DFT results

Si(100)-(2×1) slab fully Cl-capped at the dimers, one Cl per dimer atom, etch step (*Si)2(*SiCl)SiCl + HCl(g) → (*Si)(*SiCl)SiCl2 + *SiH (HCl breaking the Si-Si back bond), 1.18 nm² surface cell by transition-state theory on r2SCAN+rVV10 (remark: this method missed its lab check on barriers) -> log10 of the pseudo-first-order rate constant in s⁻¹ per free site, from the gas at 1 Torr and 25 °C -22.0, log10 of the pseudo-first-order rate constant in s⁻¹ per free site, from the gas at 1 Torr and 250 °C -11.3, log10 of the pseudo-first-order rate constant in s⁻¹ per free site, from the gas at 1 Torr and 600 °C -5.6, log10 of the unimolecular rate constant in s⁻¹ at 25 °C, adsorbed state to transition state -15.8, log10 of the unimolecular rate constant in s⁻¹ at 250 °C, adsorbed state to transition state -4.4